Simulation summary

## Mg3OsH8 (C2)
DFT (r2SCAN) results
Raman scattering efficiency of the strongest peak in the 1800–2800 cm⁻¹ range: 666.0 10⁻⁹ per cm and steradian